{"compound": "Mo₂GaC", "space_group": "R3m", "system": "(112̄0) face, 4.5 Å thick film", "method": "HSE12", "work function [eV]": 4.06}
{"compound": "In₄AsSb₃", "space_group": "C2/m", "system": "(010) face, 6.2 Å thick film", "method": "HSE", "work function [eV]": 4.33}
{"compound": "Ag₂WSe₄", "system": "Ta incorporated on the W sublattice in a sheet, 1 of 4 replaced", "method": "N12-SX", "work function [eV]": 5.57}
{"compound": "Hf2NiGe2", "space_group": "C2/m", "system": "(001) surface, 8.5 Å film", "method": "HSE", "work function [eV]": 3.88}
{"compound": "Ta₂NbW₂Mo₄", "space_group": "C2/m", "system": "(100) face, 19.3 Å thick film", "method": "SCAN+rVV10", "work function [eV]": 4.35}
{"compound": "MnSbTe", "space_group": "P2₁/c", "system": "(001) face, 8.9 Å thick film", "method": "BEEF-vdW", "remark": "doubtful", "work function [eV]": 4.78}
{"compound": "Nb₄V₂Mo₃", "space_group": "P3̄m1", "system": "(112̄0) face, 4.5 Å thick film", "method": "HSE", "work function [eV]": 4.49}
{"compound": "Ni₂CuSb", "space_group": "Fm3̄m", "system": "(110) face, 6.3 Å thick film", "method": "r²SCAN+rVV10", "work function [eV]": 4.71}
{"compound": "Ta₂Mo₉", "space_group": "P1̄", "system": "(001) face, 13.6 Å thick film", "method": "HSE", "work function [eV]": 3.74}
{"compound": "ScNiP", "space_group": "Pnma", "system": "(001) face, 7.0 Å thick film", "method": "r²SCAN", "work function [eV]": 2.88}
{"compound": "LaPtBN", "space_group": "P4/nmm", "system": "(100) surface, 3.8 Å film", "method": "HSE", "work function [eV]": 2.80}
{"compound": "ScRuPtSn", "space_group": "I-4m2", "system": "(100) surface, 10.7 Å film", "method": "r²SCAN", "work function [eV]": 3.97}
{"compound": "Ti₆C₂N", "space_group": "P4₂/mnm", "system": "(100) face, 9.9 Å thick film", "method": "DFT-LDA", "work function [eV]": 2.74}
{"compound": "Ba₂IrO₄", "space_group": "I4/mmm", "system": "(001) face, 6.6 Å thick film", "method": "GGA-PBEsol", "work function [eV]": 2.01}
{"compound": "V5Ir", "space_group": "Cmmm", "system": "(010) surface, 12.5 Å film", "method": "r²SCAN+SOC", "work function [eV]": 4.78}
{"compound": "LaIrNi2", "space_group": "R3m", "system": "(11-20) surface, 8.4 Å film", "method": "HSE", "work function [eV]": 3.40}